compound & case & method & remark & net Cu growth per cycle at 100 °C [atoms/nm²] \\
\hline
thermal ALD of Cu on Cu(111) from Cu(hfac)(cod), then HI, then H2 & doses: 10 Pa for 2 s then 100 Pa for 10 s then 100 Pa for 10 s, with 5 s purges, cod: 1,5-cyclooctadiene, hfac: hexafluoroacetylacetonate & a mean-field microkinetic model on r²SCAN+rVV10//rev-vdW-DF2 (worse than guessing on published processes) & this model missed its lab check; the precursor already loosens a ligand as it lands; the model has no sink for the precursor's carbon, so any that stays limits growth; unlimited, CVD-like growth from an endless supply of gas & 3.5 \\